The (100) surface of Ca2CuO2Cl2 (I4/mmm) (5.7 Å film) was studied in DFT-PBEsol, where its work function equals 4.65 eV.